| compound | space group | case | functional | result | measured |
|---|---|---|---|---|---|
| tetragonal ZnWO₄ | I4₁/a | - | r2SCAN | density 7.770 g/cm³; mean distance to the nearest neighbour 1.840 Å; lattice constant a 4.814 Å; mean distance from Zn to its 8 nearest neighbours 2.306 Å | ZnWO4 (wolframite, P2/c): density = 7.872 g/cm³ (298 K, X-ray diffraction) |
| monoclinic Rb₂TiF₄Cl₂ | C2/m | - | mBEEF | formation energy -3.0 eV/atom | - |
| orthorhombic CdCu₂O₃ | Pmmn | - | PBEsol | formation energy -0.7 eV/atom | - |
| AlAs | - | (111)-plane biaxial strain: -2% | DSH | computed band gap 2.2 eV | unstrained AlAs (F-43m): band gap = 2.17 eV (298 K) |
| rhombohedral Sn₄PbSeTe₄ | R3m | - | mTASK | hole mass (harmonic mean over directions) 0.165 m_e | - |
| hexagonal TiS₂ | P6₃mc | (0001)-plane biaxial strain: +1.6% | r2SCAN+D3(BJ) | energy relative to the unstrained cell 5.399 meV/atom; mean in-plane stress, positive in tension 2.735 GPa | - |
| monoclinic K₃RbGe₂As₄ | Cm | +1% [100] uniaxial strain | r2SCAN | longest distance from Rb to its first shell of neighbours 3.643 Å; mean transverse strain -0.231 % | - |
| Mo3Ta2NbC6 | P-3m1 | - | r2SCAN | density of states within about 0.4 eV of the Fermi level 0.447 states/eV per atom | - |
| Ag5Sn | P-62m | - | SG4 | formation energy -0.1 eV/atom | - |
| ZnGeO3 | Amm2 | +2.4% uniaxial strain along [010] | r2SCAN+D3(BJ)-ATM | static dielectric constant 7 | - |
| ScRh2PtB | P4/mmm | - | PBEsol | bulk modulus 218 GPa | - |
| RbBrF2 | R-3m | -1.5% biaxial strain in the (0001) plane | r2SCAN+D3(BJ) | static dielectric constant 5 | - |
| hexagonal Ti₅In | P-62m | - | PBEsol | lowest optical phonon at the zone centre (negative if imaginary) 116.8 cm⁻¹ | - |
| tetragonal ZrIn₂Al | I4/mmm | fixed ZrIn₂Ga cell | PBEsol | phonon-limited resistivity at 300 K 11 μΩ cm | - |
| H-LaBO3 | P21/m | - | PBEsol | elastic Debye temperature 418.8 K | - |
| HfSnZrSe5Te | Cm | - | SOGGA | density of states within about 0.4 eV of the Fermi level 0.220 states/eV per atom | - |